bulk diffusion of S in Ru was studied in RPBE (remark: the same calculation in r2SCAN missed its lab check), where its energy of the substitutional S above the most stable state of S there equals 0.00 eV, its energy of the pair of substitutional S and a vacancy on Ru sites above the most stable state of S there equals 1.69 eV and its energy of the S interstitial or interstitialcy above the most stable state of S there equals 1.91 eV.
Within r²SCAN, S migration along the Σ9 (221)[1-10] symmetrical tilt grain boundary in fcc Rh (remark: this method missed its lab check) is found to have an energy of the substitutional S above the most stable state of S there of 0.31 eV, an energy of the pair of substitutional S and a vacancy on Rh sites above the most stable state of S there of 1.09 eV and an energy of the S interstitial or interstitialcy above the most stable state of S there of 0.00 eV.
S diffusion along the coincidence interface of Cu(111) with two sheets of 2H-MoS2 (periodic interface cell with 19:12 surface cells, 6.6° between the lattices, MoS2 strain -0.2% × -0.2%) was studied in r2SCAN+rVV10 (remark: the same calculation in r2SCAN missed its lab check; an idealized interface), where its energy of the substitutional S above the most stable state of S there equals 0.00 eV and its energy of the pair of substitutional S and a vacancy on Cu sites above the most stable state of S there equals 0.12 eV.
Within PBEsol, S diffusion along the Σ11 (113)[1-10] symmetric tilt grain boundary in fcc Ag (remark: the same calculation in r2SCAN missed its lab check) is found to have an energy of the substitutional S above the most stable state of S there of 0.00 eV, an energy of the pair of substitutional S and a vacancy on Ag sites above the most stable state of S there of 0.62 eV and an energy of the S interstitial or interstitialcy above the most stable state of S there of 0.61 eV.
S diffusion along the coincidence interface of Cu(111) with Ta-terminated trigonal Ta2N(0001) (periodic interface cell with 13:9 surface cells, 13.9° between the lattices, Ta2N strain -1.2% × -1.2%) was studied in r²SCAN (remark: this method missed its lab check; an idealized interface), where its energy of the substitutional S above the most stable state of S there equals 0.22 eV and its energy of the pair of substitutional S and a vacancy on Cu sites above the most stable state of S there equals 0.00 eV.
S diffusion along the coherent interface of Cu(111) with two sheets of h-BN (periodic interface cell with 1:1 surface cells, 0° between the lattices, BN strain 0.7% × 0.7%) was studied in r2SCAN+rVV10 (remark: the same calculation in r2SCAN missed its lab check; an idealized interface), where its energy of the substitutional S above the most stable state of S there equals 0.00 eV, its energy of the pair of substitutional S and a vacancy on Cu sites above the most stable state of S there equals 0.56 eV and its energy of the S interstitial or interstitialcy above the most stable state of S there equals 1.04 eV.